First-principles data

Calculations on ZrTaFeRu in P4mm with r²SCAN yield a mean atomic volume of 15.9 Å³/atom.
Calculations on Mg18In11 in Cm with r²SCAN yield a mean atomic volume of 23.1 Å³/atom.
With r2SCAN+U+rVV10, we obtain for sodium iron chloride (Na2Fe2Cl7) in P21, monoclinic a mean atomic volume of 26.6 Å³/atom.
Calculations on intermetallic BaScBi3 in Pbcm, orthorhombic with r2SCAN+rVV10 yield a mean atomic volume of 33.6 Å³/atom.
With r²SCAN, we obtain for holmium manganese phosphide (Ho2Mn12P7) in P-6, hexagonal a mean atomic volume of 14.0 Å³/atom.
Calculations on Y4SbTe3 in I4/mmm with r2SCAN+rVV10 yield a mean atomic volume of 29.1 Å³/atom.
Calculations on intermetallic Co7Pt3 in C2/m, monoclinic with r²SCAN yield a mean atomic volume of 12.4 Å³/atom.
With r2SCAN+U, we obtain for Ga3UI7 in Cm a mean atomic volume of 43.8 Å³/atom.